Calculated properties

[Zn(H₂NSO₃)(H₂O)₅]⁺ in aqueous solution, octahedral, singlet, ligand bound by 1 amide N; ligand, in any protonation state: sulfamate by B3LYP-D4/C-PCM with 12 explicit outer waters (remark: a structure keeps a stray imaginary mode) -> mean bond length from Zn to the ligand's amide N 2.226 Å, mean Zn–O(H2O) bond length 2.146 Å, total number of HBs donated to the outer solvating waters 10, count of accepted hydrogen bonds from outer-sphere water 4
gas-phase reaction CH3CH2SH + Si(NH2)4 → NH3 + Si(NH2)3(SCH2CH3), second reactant: a molecular model of an amino group; surface modeled: silicon nitride by ωB97X-D3(BJ) -> reaction entropy ΔS_r (298 K, 1 bar) -10.1 J/(mol K), zero-point vibrational energy contribution to the heat of reaction 2.5 kJ mol⁻¹